Calculated properties

compound  space group  system  method  remark  result  measured
RuCo4NiGa2  R-3m, rhombohedral  -  PBEsol  -  N(E) within ~0.2 eV of EF 0.834 states/eV per atom; electron spin polarization in an energy window around EF -44.11 %; largest single-site spin moment (m_max) 1.308 μB  -
Mo4VN4  I4/m, tetragonal  -  PBEsol  -  N(E) within ~0.2 eV of EF 0.450 states/eV per atom  -
cubic perovskite SrFeO3  Pm-3m, cubic  +2% biaxial strain parallel to (111), zero out-of-plane strain  optPBE-vdW  -  N(E) within ~0.2 eV of EF 0.244 states/eV per atom; electron spin polarization in an energy window around EF -28.90 %; largest single-site spin moment (m_max) 2.835 μB  unstrained SrFeO3 (cubic perovskite, Pm-3m): ordered moment = 2.7 μB (for Fe, 77 K, stoichiometric, helical order)
Au3Cu7  C2/m  -  BEEF-vdW  -  N(E) within ~0.2 eV of EF 0.276 states/eV per atom  -
In3GaAs4  I4/mmm, tetragonal  -  HSE06  -  N(E) within ~0.2 eV of EF 0.513 states/eV per atom  -
RePd5Sn  P4/mmm  -  PBEsol  -  N(E) within ~0.2 eV of EF 0.917 states/eV per atom  -
Sc2Cu6Ge  C2/m, monoclinic  -  AM05  -  N(E) within ~0.2 eV of EF 0.529 states/eV per atom  -
Sc3Ru2Ga  P4/mmm, tetragonal  +2% biaxial strain parallel to (001), zero out-of-plane strain  PBEsol  -  N(E) within ~0.2 eV of EF 0.501 states/eV per atom; strain energy 12.24 meV atom⁻¹; average in-plane stress (σxx + σyy)/2 (tensile > 0) 5.477 GPa  -
anti-NiAs-type NbN  -  +1.12% shear, axes [0001] and [1-100]  LDA  -  N(E) within ~0.2 eV of EF 0.211 states/eV per atom; Fermi-surface average of vF 4.441 10⁵ m/s  -
Zr5TaGe4  P4/m, tetragonal  -  PBEsol  doubtful: the k-mesh, or the interpolation on it, may be too coarse  N(E) within ~0.2 eV of EF 0.653 states/eV per atom  -
TaS2  R-3m, rhombohedral  -  HSE06+D3(BJ)  -  N(E) within ~0.2 eV of EF 0.384 states/eV per atom; Fermi-surface average of vF 6.775 10⁵ m/s  -
MoCo4Al5  P4/mmm  -  HSE03  -  N(E) within ~0.2 eV of EF 0.333 states/eV per atom  -
La2SbBr2  P-3m1, trigonal  -  vdW-DF-C09  -  N(E) within ~0.2 eV of EF 0.395 states/eV per atom  -
SnSeTe  C2/m  +0.5% biaxial strain in the (100) plane  PBEsol  doubtful: the average over energy may be far from the value at the Fermi level itself, and can even change the other way  N(E) within ~0.2 eV of EF 0.448 states/eV per atom  -
RuMoN2  R-3m, rhombohedral  -  LDA (VWN)  -  N(E) within ~0.2 eV of EF 0.706 states/eV per atom; Fermi-surface average of vF 4.660 10⁵ m/s  -
Sn4O5  C2/m, monoclinic  -  WC  -  N(E) within ~0.2 eV of EF 0.150 states/eV per atom  -
TiZr2C2  Immm, orthorhombic  -  r2SCAN+rVV10  -  N(E) within ~0.2 eV of EF 0.502 states/eV per atom  -
EuAg2Si2  I4/mmm, tetragonal  -  PBEsol  -  N(E) within ~0.2 eV of EF 1.391 states/eV per atom; electron spin polarization in an energy window around EF 80.20 %; largest single-site spin moment (m_max) 6.454 μB  -
Co2RhNi2Al5  P4mm, tetragonal  -  LDA  doubtful  N(E) within ~0.2 eV of EF 0.595 states/eV per atom; largest single-site spin moment (m_max) 0.038 μB  -
LaPtGeN  P4/nmm, tetragonal  -  vdW-DF3-opt2  -  N(E) within ~0.2 eV of EF 0.369 states/eV per atom  -
BaRh2Sn  P63/mmc, hexagonal  -  r2SCAN+SOC  -  N(E) within ~0.2 eV of EF 0.660 states/eV per atom  -
Cu6SiGe  Pmm2, orthorhombic  [100] axis strained uniaxially by -3%  PBEsol  -  N(E) within ~0.2 eV of EF 0.274 states/eV per atom; strain energy 6.018 meV atom⁻¹; axial stress under uniaxial loading (tensile positive) -5.279 GPa  -
Sr2Cu6Sn  C2/m, monoclinic  -  SOGGA11  -  N(E) within ~0.2 eV of EF 0.427 states/eV per atom  -
B2Al3N3P2  R3m  -  PBEsol  -  N(E) within ~0.2 eV of EF 0.151 states/eV per atom  -
Ru3PtNi2  P3m1  -  PBEsol  -  N(E) within ~0.2 eV of EF 1.307 states/eV per atom; electron spin polarization in an energy window around EF -39.97 %; largest single-site spin moment (m_max) 0.599 μB; orbital moment of the most magnetic element 0.047 μB  -
W3Co2Cu3  P-62m  -  PBEsol  -  N(E) within ~0.2 eV of EF 0.959 states/eV per atom  -
RaN2  C2/c, monoclinic  (010) plane strained biaxially by -0.75%  HSE06  -  N(E) within ~0.2 eV of EF 0.316 states/eV per atom  -
SnSi4C3Ge2  Imm2, orthorhombic  (100) plane strained biaxially by +1%  GFN1-xTB (tight binding)  -  N(E) within ~0.2 eV of EF 0.154 states/eV per atom; strain energy 1.417 meV atom⁻¹; average in-plane stress (σxx + σyy)/2 (tensile > 0) 1.335 GPa  -
Co2Ni2IrAl5  P2/m, monoclinic  -  LDA  -  N(E) within ~0.2 eV of EF 0.614 states/eV per atom; largest single-site spin moment (m_max) 0.000 μB  -
Mo4WAl  C2/m, monoclinic  -  TASK  -  N(E) within ~0.2 eV of EF 0.490 states/eV per atom  -
Hf2ScN  P63/mmc  -  HSE06  -  N(E) within ~0.2 eV of EF 0.489 states/eV per atom  -
TiFeAs  P-62m  -  PBEsol+SOC  -  N(E) within ~0.2 eV of EF 0.848 states/eV per atom  -